crystal & symmetry & theory & result \\
\hline
LuFeTeO$_6$ & P$\bar{3}$1c & r2SCAN+U & avg. spin mag. moment per Fe (own + induced) 5 μ_B \\
CrAl$_{10}$ & Fd$\bar{3}$m & r2SCAN & avg. spin mag. moment per Cr (own + induced) 1.19 μ_B \\
RbCaVBr$_6$ & P312 & r2SCAN+U+rVV10 & avg. spin mag. moment per V (own + induced) 2 μ_B \\
MnGaF$_5$ & C2/c & r2SCAN+U & avg. spin mag. moment per Mn (own + induced) 5 μ_B \\
Rb$_2$IrBr$_2$Cl$_4$ & I4/mmm & r2SCAN & avg. spin mag. moment per Ir (own + induced) 0.99 μ_B \\
Li$_2$Ac$_3$OsO$_9$ & P$\bar{3}$m1 & r2SCAN & avg. spin mag. moment per Os (own + induced) 0.99 μ_B \\
CaFe$_2$O$_2$(AsO$_4$)$_2$ & C2/m & r2SCAN+U & avg. spin mag. moment per Fe (own + induced) 4 μ_B \\
NaNiRhCl$_6$ & P$\bar{3}$1c & r2SCAN+U & avg. spin mag. moment per Ni (own + induced) 2 μ_B \\
inverse weberite MnGaF$_5$·2H$_2$O & - & r2SCAN+U & avg. spin mag. moment per Mn (own + induced) 5 μ_B \\
HgNiF2 & Fdd2 & r2SCAN+U & avg. spin mag. moment per Ni (own + induced) 2 μ_B \\
BaCu(SO$_4$)$_2$ & P$\bar{1}$ & r2SCAN+U & avg. spin mag. moment per Cu (own + induced) 1 μ_B \\
SrCaRu$_2$O$_8$ & P$\bar{3}$m1 & r2SCAN & avg. spin mag. moment per Ru (own + induced) 2 μ_B \\